We ran DFT-r2SCAN on Fe_i in Si2CN4 (Aea2, No. 41) (remark: a lower state may be missing) and found that its local magnetic moment on the Fe atom in charge state +2, within its PAW sphere is 3.52 μ_B, its local magnetic moment on the Fe atom in charge state +1, within its PAW sphere is 3.02 μ_B, its local magnetic moment on the Fe atom in charge state 0, within its PAW sphere is 2.35 μ_B, its local magnetic moment on the Fe atom in charge state -1, within its PAW sphere is 2.86 μ_B, its local magnetic moment on the Fe atom in charge state -2, within its PAW sphere is 2.13 μ_B and its local magnetic moment on the Fe atom in charge state -3, within its PAW sphere is 1.10 μ_B.